Simulation summary

- CrAu3 (Pm-3m, No. 221), cell parameters taken from CrIr3: PBEsol+DMFT largest screened d-shell local moment in the paramagnetic phase 4.192 μB, maximum equal-time d-shell moment 4.290 μB
- NiWO4 (P2/c), -1.5% biaxial strain in the (100) plane: PBEsol+DMFT (remark: not the ground state) largest screened d-shell local moment in the paramagnetic phase 1.845 μB, maximum equal-time d-shell moment 1.892 μB
- Pd2Cu (P63/mmc, No. 194): PBEsol+DMFT largest screened d-shell local moment in the paramagnetic phase 0.076 μB, maximum equal-time d-shell moment 0.655 μB, quasi-particle mass in units of the bare band mass 1.124
- LuRuSn (P4/nmm): PBEsol+DMFT largest screened d-shell local moment in the paramagnetic phase 0.037 μB, maximum equal-time d-shell moment 1.450 μB, quasi-particle mass in units of the bare band mass 1.063
- VGe2 (I4/mmm, No. 139): PBEsol+DMFT largest screened d-shell local moment in the paramagnetic phase 0.214 μB, maximum equal-time d-shell moment 1.903 μB, quasi-particle mass in units of the bare band mass 1.256
- MnFe2Ga (Fm-3m, No. 225), cell parameters taken from MnFe2Si: PBEsol+DMFT largest screened d-shell local moment in the paramagnetic phase 2.321 μB, maximum equal-time d-shell moment 2.772 μB
- Nb2BP (P63/mmc, No. 194): PBEsol+DMFT largest screened d-shell local moment in the paramagnetic phase 0.048 μB, maximum equal-time d-shell moment 1.688 μB, quasi-particle mass in units of the bare band mass 1.063
- NiAu2 (I4/mmm): PBEsol+DMFT largest screened d-shell local moment in the paramagnetic phase 0.412 μB, maximum equal-time d-shell moment 1.008 μB, quasi-particle mass in units of the bare band mass 2.322
- Ta2NbB6 (P6/mmm): PBEsol+DMFT largest screened d-shell local moment in the paramagnetic phase 0.055 μB, maximum equal-time d-shell moment 1.677 μB, quasi-particle mass in units of the bare band mass 1.025
- VRuIrPt (Pmmm): PBEsol+DMFT largest screened d-shell local moment in the paramagnetic phase 0.139 μB, maximum equal-time d-shell moment 1.831 μB, quasi-particle mass in units of the bare band mass 1.152
- Hf2TiN2 (R3m, No. 160): PBEsol+DMFT largest screened d-shell local moment in the paramagnetic phase 0.086 μB, maximum equal-time d-shell moment 1.430 μB, quasi-particle mass in units of the bare band mass 1.051
- Sc3NiGa3Ge2 (P-62m, No. 189): PBEsol+DMFT largest screened d-shell local moment in the paramagnetic phase 0.080 μB, maximum equal-time d-shell moment 1.001 μB, quasi-particle mass in units of the bare band mass 1.062